Task: estimate the PET-OMat-S (machine-learned potential) result for NiIr2Cu5 in Pmmm, #47.
Answer: G_Hill 62.70 GPa, Hill-averaged Young's modulus 169.5 GPa, Poisson's ratio (Hill) 0.352, longitudinal wave speed cL in a polycrystal 4.666 km s⁻¹, S-wave velocity of the polycrystalline material 2.231 km s⁻¹ and ΘD (elastic) 321.5 K

Task: estimate the DFT-LDA result for Fe2CoPdNi4 in P4/mmm, #123 (lattice parameters set to Fe2PtPdNi4 values).
Answer: net spin moment 1.27 μB per atom

Task: estimate the DFT (PBEsol) result for NaCuCdS2 in P3m1 (at 4.5 GPa).
Answer: calculated energy gap 0.32 eV

Task: estimate the LDA+SOC result for CsKCa2Bi2 in P4mm.
Answer: bulk modulus 19 GPa